r2SCAN+rVV10 run on isolated Pt adatom on strained Cu(100) (in-plane ε_xx = ε_yy = −3%) (remark: this method missed its lab check on metal adatoms) finished: adsorption energy relative to the free atom (negative = bound) = -5.348 eV
r2SCAN+rVV10 run on isolated manganese adatom on the (111) surface of platinum subjected to 1.5% tensile biaxial strain (remark: this method missed its lab check on metal adatoms; the slab's magnetism may be an artefact) finished: adsorption energy relative to the free atom (negative = bound) = -4.301 eV
RPBE run on isolated Pt adatom on strained Ta(110) (in-plane ε_xx = ε_yy = −3%) (remark: the same calculation in r2SCAN+rVV10 missed its lab check on metal adatoms) finished: adsorption energy relative to the free atom (negative = bound) = -6.539 eV